Calculated properties

Compound  Space group  Case  Method  Result  experiment
ThY₃N₄  Pm-3m, cubic  -  r2SCAN  formation energy with respect to competing phases 5 meV/atom; density of states at the Fermi level 0.17 per eV per atom  -
BiMg₂Li₃Te₂  I-4m2, tetragonal  -  r2SCAN  volume per atom 27.5 Å^3/atom  -
AlScY₂O₆  P2₁/c, monoclinic  -  r2SCAN  D_calc 5.12 g/cm3; formation energy with respect to competing phases 31 meV/atom; cohesive energy 7.02 eV atom⁻¹  -
InOCl  P4/nmm, tetragonal  (001) surface plane  HSE06, with the vacuum from r2SCAN  HSE06 ionization potential 9.10 eV; HSE06 electron affinity 6.15 eV  -
PdCs₂Cl₄  I4/mmm, tetragonal  -  r2SCAN+rVV10  formation energy per atom -1.69 eV atom⁻¹  -
β-PbO  -  (100) surface plane  optB86b-vdW  E_vac − E_VBM 4.90 eV  -
AlAsO₄ (ATO, 300 K, 2.5 bar)  -  -  PBE-D3(BJ)  energy relative to the quartz analog 10.9 kJ/mol per T  -
Al₂Cu₈La₂H  P2, monoclinic  non-spin-polarized  r2SCAN  formation energy per atom -0.27 eV atom⁻¹  -
Ac₂CsTe₃  P-3m1, trigonal  -  r2SCAN  D_calc 6.20 g/cm3; formation energy with respect to competing phases 9 meV/atom; cohesive energy 4.20 eV atom⁻¹; density of states at the Fermi level 0.30 per eV per atom  -
half-Heusler YNiBi  F-43m  (110) surface, no spin  r2SCAN+rVV10  surface energy γ 1.41 J m-2  -
HfO2: polar orthorhombic HfO2 with 2 H added, in charge state +2, structure 2ea8aa  -  -  r2SCAN  energy relative to the starting structure -0.78 eV  -
InNi₂Lu₂  Cmmm, orthorhombic  -  r2SCAN  D_calc 10.16 g/cm3; formation energy with respect to competing phases -28 meV/atom; cohesive energy 4.63 eV atom⁻¹; density of states at the Fermi level 0.48 per eV per atom  -
AgSbF₈  P-1, triclinic  -  r2SCAN+rVV10  formation energy per atom -1.92 eV atom⁻¹  -
VTlO₃  Pbcm, orthorhombic  -  r2SCAN  calculated smallest direct band-gap energy E_g,dir 3.15 eV  -
ZrLi₂N₂  P-3m1, trigonal  -  r2SCAN, with faces that PET-OMat relaxed and DFT didn't  formation energy of a 5 nm nanoparticle (slabs relaxed with an MLIP only) -1.246 eV atom⁻¹  -
BiLiO₃  R-3, rhombohedral  -  HSE06  calculated band-gap energy 2.67 eV  BiLiO3 (Pccn): optical gap 1.7 eV (diffuse reflectance)